* NbIrZn in Cmcm, #63: BEEF-vdW ΔEf -0.4 eV/atom
* TaNbMoRh in F-43m: GGA-PBEsol ΔEf -0.3 eV/atom
* ScAu2Sn in I4/mmm, #139: AM05 ΔEf -0.6 eV/atom
* Hf4ON in Cmmm, #65: r²SCAN ΔEf -1.6 eV/atom
* CaAu2GaGe in I4mm, #107: PET-OMat-S (machine-learned potential) ΔEf -0.5 eV/atom
* Hf2GeS4Se2 in Cm: r2SCAN+D3(BJ) ΔEf -1.2 eV/atom
* Ru3Zr2Si in P-3m1, #164: GGA-PBEsol ΔEf -0.7 eV/atom
* CaLa2Zn3 in P4/mmm, #123: HSE ΔEf -0.3 eV/atom
* CsRbTlInO4 in P2/m, #10: LDA (remark: doubtful: it includes the strain energy of another functional's geometry) ΔEf -1.6 eV/atom
* Cd7S2Se3Te2 in R3m, #160: GGA-PBEsol ΔEf -0.5 eV/atom
* cesium hexachlorotitanate in Fm-3m, #225: BEEF-vdW ΔEf -2.0 eV/atom; vs measured: formation enthalpy -1797 kJ/mol, or -2.069 eV/atom
* PdAu2In in P4/mmm, #123: r²SCAN ΔEf -0.3 eV/atom